Simulation summary

Zn6Se2STe3 in P31m; LDA; electron effective mass: 0.10 m₀
MgSn5O6 in Pmm2, sheet, 1 layer; rVV10 (remark: doubtful: it relaxed to a cell whose proportions differ from the given one's by over 8%); electron effective mass: 1.07 m₀
ordered Sc₀.₈In₀.₂N in C2/m, #12; PBE; electron effective mass: 0.41 m₀
GaScO₃ in R32, #155; PBE; electron effective mass: 0.43 m₀
RuSeTe in Pmn2₁, #31; PBE; electron effective mass: 0.72 m₀
ZnMg₃SO₃ in Amm2, #38; BLYP+D3; electron effective mass: 0.26 m₀
SnSSe in Cm, #8, 2D sheet, 2 layers; vdW-DF (remark: doubtful); electron effective mass: 0.35 m₀
ordered Ta₀.₂₅Nb₀.₇₅N in C2, #5; PBE (remark: doubtful); electron effective mass: 0.54 m₀
ordered GaP₀.₄As₀.₆ in Imm2, #44; r2SCAN; electron effective mass: 0.08 m₀
ordered AlTe₀.₅Se₀.₅ in R3m, #160, 2D sheet, 1 layer; r²SCAN+rVV10 (remark: doubtful); electron effective mass: 0.49 m₀
Pb2NiWO6 in Fm-3m; SCAN; electron effective mass: 2.21 m₀
SnPb₅O₆ in Pm, #6, 2D sheet, 2 layers; LDA; electron effective mass: 0.45 m₀
ZnCdMg₂S₂O₂ in Pm, #6; LDA; electron effective mass: 0.20 m₀
Ba₄Ge₂Se₄TeS₃ in Pm, #6; r2SCAN; electron effective mass: 0.57 m₀
SnZrHf₂O₈ in Pm, #6; LAK; electron effective mass: 0.49 m₀
yttrium orthoniobate in P2/c, #13; PBEsol; electron effective mass: 1.77 m₀
SnGe3Se4 in P21/m, sheet, 2 layers; rev-vdW-DF2; electron effective mass: 0.20 m₀
Y2Sc6AlInN10 in P1; vdW-DF-C09; electron effective mass: 0.28 m₀
AuAgK₄P₂ in C2/m, #12; PBE+D3(BJ); electron effective mass: 0.30 m₀
cubic lanthanum aluminium oxide in Pm3̄m, #221; TPSS; electron effective mass: 0.50 m₀
Sn₂CdCaO₆ in R3, #146; PBEsol; electron effective mass: 0.23 m₀
Zn2SnSiO6 in R3; PBEsol; electron effective mass: 0.24 m₀
ordered Al₀.₇₅Ga₀.₂₅N in Cm, #8; PBEsol; electron effective mass: 0.26 m₀
MoW₂S₃Se₃ in Cm, #8; PBE+D3(BJ) (remark: doubtful); electron effective mass: 0.60 m₀
In₂SiGeO₇ in Cm, #8; mBJ; electron effective mass: 0.39 m₀
Ca4I5Br3 in Cm; r2SCAN; electron effective mass: 0.67 m₀
Co₄TiZr₃Sb₄ in P4̄3m, #215; r2SCAN; electron effective mass: 1.73 m₀
BiSb5Te9 in Cm; r²SCAN+D3(BJ); electron effective mass: 0.12 m₀
Al₄Ga₂SbPAs₄ in C222, #21; PBE; electron effective mass: 0.10 m₀
GeCSi6O16 in P-4; revPBE; electron effective mass: 3.14 m₀
thenardite (Na2SO4) in Fddd; WC; electron effective mass: 0.53 m₀
ScInSi2O7 in C2; r2SCAN; electron effective mass: 0.53 m₀